- non-crystalline As₅₇Te₃₈.₇Se₄.₃: HSE06 (remark: a learned potential made the glass) calculated gap without tail states 1.392 eV
- non-crystalline Ge₃₇Sb₆Si₆Se₃₆.₇Te₁₄.₃: a learned potential ρ 4.715 g cm⁻³, total atom concentration 34.181 atoms/nm³, average CN 2.997
- amorphous Ge40Te39S21: r2SCAN with HSE06's shift (remark: a learned potential made the glass) refractive index at 1550 nm 3.955
- non-crystalline Si₃₆.₃₆O₄₅.₄₅N₁₈.₁₈, N_O defect, mean over sites: HSE06 (remark: this method failed its lab check in oxides; a learned potential made the glass; HSE06 spreads holes too much in silica; often metastable) (+/0) level relative to the valence band maximum 0.30 eV, donor ionization energy (+/0) 5.16 eV
- non-crystalline Ge₄₂S₃₈Te₂₀: r2SCAN+rVV10 (remark: a learned potential made the glass) site-averaged Ge Born charge 2.27 e, site-averaged S Born charge -1.86 e, site-averaged Te Born charge -1.17 e
- non-crystalline 66.7SiO₂-14.7B₂O₃-12Y₂O₃-6.7Al₂O₃ (mol%): r2SCAN+rVV10 (remark: a learned potential made the glass) speed of sound (longitudinal) 5.32 km/s, transverse acoustic velocity 2.97 km/s
- non-crystalline 48.8Al₂O₃-37.4SiO₂-13.8Ta₂O₅ (mol%): r2SCAN+rVV10 (remark: a learned potential made the glass) ρ 4.00 g cm⁻³
- a-Cu₃₁Zr₂₇Zn₂₆Si₁₆: r2SCAN (remark: a learned potential made the glass; some cells are partly ordered) specific heat capacity in the harmonic approximation at 500 K 0.369 J/g·K, specific heat capacity in the harmonic approximation at 600 K 0.372 J/g·K
- a-Ta₆₂Cu₂₃Ir₈Pt₇: r2SCAN (remark: a learned potential made the glass; some cells are partly ordered) ρKG(300 K) 162 μΩ-cm
- amorphous Si62B18H15C5 at 2.402 g/cm³: r2SCAN+rVV10 (remark: a learned potential made the glass) specific heat capacity in the harmonic approximation at 500 K 1.01 J/g·K, specific heat capacity in the harmonic approximation at 600 K 1.06 J/g·K
- amorphous C75B25 at 3.028 g/cm³: r2SCAN+rVV10 (remark: a learned potential made the glass; the glass is under strong stress) 300 K min. thermal conductivity (Cahill-Pohl) 1.9 W/(m K), high-T Cahill-Watson-Pohl minimum thermal conductivity 5.2 W/(m K), speed of sound (longitudinal) 14.8 km/s, transverse acoustic velocity 8.72 km/s
- non-crystalline 36.1La₂O₃-44.9TiO₂-19SiO₂ (mol%): r2SCAN+rVV10 (remark: a learned potential made the glass) high-frequency dielectric constant 4.11, relative permittivity εr (static) 20.8